First-principles data

Within transition-state theory on HSE06-D3(BJ)//r2SCAN+rVV10, the reaction O-H* + Hf(NMe2)4 → O-Hf(NMe2)3* + HNMe2 (Hf(NMe2)4 = tetrakis(dimethylamido)hafnium) at a full inhibitor layer of chlorotrimethylsilane (bound by SiMe3Cl + H* → SiC3H9* + HCl; 2.5 per nm²), less one molecule per cell, on amorphous HfO$_2$ with 6.7 OH per 100 Å² of surface (1.19 nm² cell, gas at 10 Pa) (remark: not checked against measurements; from a constrained structure, not a true saddle; one patch of a glass that a learned potential made; with estimated vibrations) is found to have an Arrhenius E$_a$ of the reaction from the adsorbed state at 250 °C of 0.06 eV, a log10 of the first-order rate constant for reaction of the adsorbed species, in s⁻¹, at 250 °C of 9.3, a log10 of the reverse rate constant in s⁻¹ at 250 °C of 11.5 and a decadic logarithm of the reaction probability per incident molecule at 250 °C of 0.0.
The reaction N-H* + hexyne → N-(hexyne·H)* (hexyne = 3-hexyne) on amorphous Si$_3$N$_4$ surface with 4.3 NH$_2$ nm⁻² and 4.3 NH nm⁻² (1.16 nm² cell, gas at 10 Pa) was studied in transition-state theory on r2SCAN+rVV10 (remark: this method missed its lab check on sticking probabilities; its edge-sharing tetrahedra may be unusually reactive; one patch of a glass that a learned potential made; the slab has a lower form), where its Arrhenius E$_a$ of the reaction from the adsorbed state at 250 °C equals 1.87 eV, its log10 of the forward prefactor in s⁻¹ at 250 °C, with the adsorbed state as the initial state equals 11.1, its log10 of the first-order rate constant for reaction of the adsorbed species, in s⁻¹, at 250 °C equals -6.9, its log10 of the reverse rate constant in s⁻¹ at 250 °C equals -12.2 and its decadic logarithm of the reaction probability per incident molecule at 250 °C equals -17.7.
Within transition-state theory on r2SCAN+rVV10, the reaction HfCp(NMe2)3 → C11H22HfN3* + H* (by C-H scission; HfCp(NMe2)3 = (cyclopentadienyl)tris(dimethylamido)hafnium) at a full inhibitor layer of acetic acid (bound by AcOH → C2H3O2* + ½ H2; 7.4 per nm²) on W(110) (clean surface) (1.48 nm² cell, gas at 10 Pa) (remark: not checked against measurements; from a constrained structure, not a true saddle; the inhibitors move aside, over an unknown barrier; with estimated vibrations) is found to have an Arrhenius E$_a$ of the reaction from the adsorbed state at 250 °C of 3.91 eV, a log10 of the forward prefactor in s⁻¹ at 250 °C, with the adsorbed state as the initial state of 8.2, a log10 of the first-order rate constant for reaction of the adsorbed species, in s⁻¹, at 250 °C of -29.5 and a decadic logarithm of the reaction probability per incident molecule at 250 °C of -43.8.
Within transition-state theory on optB88-vdW//r2SCAN+rVV10, the reaction [C2H5O]* + HfCp(NMe2)3 → NMe2* + [C2H5O]Hf(C5H5)(NMe2)2 (HfCp(NMe2)3 = (cyclopentadienyl)tris(dimethylamido)hafnium) at a full inhibitor layer of ethanol (bound by EtOH → C2H5O* + ½ H2; 4.7 per nm²), less one molecule per cell, on Cu(111) (clean surface) (1.48 nm² cell, gas at 10 Pa) (remark: not checked against measurements; from a constrained structure, not a true saddle; with estimated vibrations) is found to have an Arrhenius E$_a$ of the reaction from the adsorbed state at 250 °C of 0.56 eV, a log10 of the first-order rate constant for reaction of the adsorbed species, in s⁻¹, at 250 °C of 7.3, a log10 of the reverse rate constant in s⁻¹ at 250 °C of 3.8 and a decadic logarithm of the reaction probability per incident molecule at 250 °C of -2.9.
Within transition-state theory on ωB97M-V//r2SCAN+rVV10, the reaction OH* + Hacac → acac* + H2O (Hacac = acetylacetone (enol)) on amorphous Ta$_2$O$_5$ with 4.7 OH per 100 Å² of surface (1.27 nm² cell, gas at 10 Pa) (remark: r2SCAN+rVV10 missed its lab check on sticking probabilities; one patch of a glass that a learned potential made; the slab has a lower form) is found to have an Arrhenius E$_a$ of the reaction from the adsorbed state at 250 °C of 0.34 eV, a log10 of the first-order rate constant for reaction of the adsorbed species, in s⁻¹, at 250 °C of 9.5, a log10 of the reverse rate constant in s⁻¹ at 250 °C of 12.4 and a decadic logarithm of the reaction probability per incident molecule at 250 °C of 0.0.
The reaction HfCl4 → HfCl3* + Cl* at a full inhibitor layer of benzenethiol (bound by PhSH → C6H5* + S* + ½ H2; 1.9 per nm²) on Ru(0001) (clean surface) (1.57 nm² cell, gas at 10 Pa) was studied in transition-state theory on r2SCAN+rVV10 (remark: not checked against measurements; a higher saddle may lie on the way; from a constrained structure, not a true saddle; the inhibitors move aside, over an unknown barrier; with estimated vibrations), where its Arrhenius E$_a$ of the reaction from the adsorbed state at 250 °C equals 0.64 eV, its log10 of the forward prefactor in s⁻¹ at 250 °C, with the adsorbed state as the initial state equals 13.1, its log10 of the first-order rate constant for reaction of the adsorbed species, in s⁻¹, at 250 °C equals 7.0, its log10 of the reverse rate constant in s⁻¹ at 250 °C equals 7.2 and its base-10 logarithm of the per-site forward rate in s⁻¹ at 250 °C, assuming no reverse reaction equals 0.4.
The reaction [C2H3O2]* + Mo(cht)(CO)3 → [C2H3O2]Mo(cht)(CO)2* + CO (Mo(cht)(CO)3 = tricarbonyl(cycloheptatriene)molybdenum) at a full inhibitor layer of acetic acid (bound by AcOH + OH* → C2H3O2* + H2O; 5.4 per nm²) on amorphous Al$_2$O$_3$ with 7.2 OH per 100 Å² of surface (1.11 nm² cell, gas at 10 Pa) was studied in transition-state theory on r2SCAN+rVV10 (remark: not checked against measurements; an unconfirmed saddle; one patch of a glass that a learned potential made; the reference layer relaxed to a lower form; the slab has a lower form; with estimated vibrations), where its Arrhenius E$_a$ of the reaction from the adsorbed state at 250 °C equals 1.70 eV, its log10 of the forward prefactor in s⁻¹ at 250 °C, with the adsorbed state as the initial state equals 13.4, its log10 of the first-order rate constant for reaction of the adsorbed species, in s⁻¹, at 250 °C equals -3.0, its log10 of the reverse rate constant in s⁻¹ at 250 °C equals 8.7 and its decadic logarithm of the reaction probability per incident molecule at 250 °C equals -14.9.
The reaction [C4H10O3P]* + Mo(cht)(CO)3 → [C4H10O3P]Mo(cht)(CO)2* + CO (Mo(cht)(CO)3 = tricarbonyl(cycloheptatriene)molybdenum) at a full inhibitor layer of butylphosphonic acid (bound by BuPO3H2 + OH* → PC4H10O3* + H2O; 3.4 per nm²) on amorphous SiO$_2$ with 4.1 OH per 100 Å² of surface (1.45 nm² cell, gas at 10 Pa) was studied in transition-state theory on rev-vdW-DF2//r2SCAN+rVV10 (remark: not checked against measurements; a spectator ligand has slipped on or left its metal; an unconfirmed saddle; one patch of a glass that a learned potential made; the slab has a lower form; with estimated vibrations), where its Arrhenius E$_a$ of the reaction from the adsorbed state at 250 °C equals 1.81 eV, its log10 of the first-order rate constant for reaction of the adsorbed species, in s⁻¹, at 250 °C equals -4.8, its log10 of the reverse rate constant in s⁻¹ at 250 °C equals 8.8 and its decadic logarithm of the reaction probability per incident molecule at 250 °C equals -18.7.
Within transition-state theory on rev-vdW-DF2//r2SCAN+rVV10, the reaction C2H5O* + H2 → EtOH + H* at a full inhibitor layer of ethanol (bound by EtOH + OH* → C2H5O* + H2O; 4.1 per nm²) on amorphous TiO2 with 4.1 OH per nm² (1.46 nm² cell, gas at 10 Pa) (remark: r2SCAN+rVV10 missed its lab check on layers' densities and losses; one patch of a glass that a learned potential made) is found to have an Arrhenius E$_a$ of the reaction from the adsorbed state at 250 °C of 1.39 eV, a log10 of the first-order rate constant for reaction of the adsorbed species, in s⁻¹, at 250 °C of -3.4, a log10 of the reverse rate constant in s⁻¹ at 250 °C of 12.3 and a decadic logarithm of the reaction probability per incident molecule at 250 °C of -16.2.
Within transition-state theory on rev-vdW-DF2//r2SCAN+rVV10, the reaction Ru(tmm)(CO)3 → Ru(tmm)(CO)2* + CO* (Ru(tmm)(CO)3 = tricarbonyl(trimethylenemethane)ruthenium) at a full inhibitor layer of 3-hexyne (bound by hexyne → C6H9* + ½ H2; 2.8 per nm²) on bare TiN(100) surface (1.78 nm² cell, gas at 10 Pa) (remark: not checked against measurements; from a constrained structure, not a true saddle; its electronic state is in doubt; with estimated vibrations) is found to have an Arrhenius E$_a$ of the reaction from the adsorbed state at 250 °C of 1.87 eV, a log10 of the first-order rate constant for reaction of the adsorbed species, in s⁻¹, at 250 °C of -4.9, a log10 of the reverse rate constant in s⁻¹ at 250 °C of 4.0 and a base-10 logarithm of the per-site forward rate in s⁻¹ at 250 °C, assuming no reverse reaction of -16.2.
The reaction O-H* + MoCl5 → O-MoCl4* + HCl at a full inhibitor layer of butanethiol (bound by BuSH + OH* → C4H9S* + H2O; 4.1 per nm²), less one molecule per cell, on amorphous MoO3 with 4.1 OH per nm² (a model of molybdenum's native oxide) (1.46 nm² cell, gas at 10 Pa) was studied in transition-state theory on r2SCAN+rVV10 (remark: not checked against measurements; from a constrained structure, not a true saddle; one patch of a glass that a learned potential made; the products lie above the transition state; with estimated vibrations), where its Arrhenius E$_a$ of the reaction from the adsorbed state at 400 °C equals 0.46 eV, its log10 of the forward prefactor in s⁻¹ at 400 °C, with the adsorbed state as the initial state equals 13.6, its log10 of the first-order rate constant for reaction of the adsorbed species, in s⁻¹, at 400 °C equals 10.2 and its decadic logarithm of the reaction probability per incident molecule at 400 °C equals -1.7.
The reaction [C2H5O]* + HfCl4 → Cl* + [C2H5O]HfCl3 at a full inhibitor layer of ethanol (bound by EtOH → C2H5O* + ½ H2; 5.4 per nm²) on Co(0001) (clean surface) (1.47 nm² cell, gas at 10 Pa) was studied in transition-state theory on rev-vdW-DF2//r2SCAN+rVV10 (remark: not checked against measurements; a lower path may exist; from a constrained structure, not a true saddle; the top may be a constrained point on the way into the layer; with estimated vibrations), where its Arrhenius E$_a$ of the reaction from the adsorbed state at 250 °C equals 0.97 eV, its log10 of the first-order rate constant for reaction of the adsorbed species, in s⁻¹, at 250 °C equals 3.9, its log10 of the reverse rate constant in s⁻¹ at 250 °C equals -1.8 and its decadic logarithm of the reaction probability per incident molecule at 250 °C equals -10.6.